Calculations on GaAlO3 (space group R3) with SevenNet-0 (machine-learned potential) yield a bulk modulus of 179 GPa.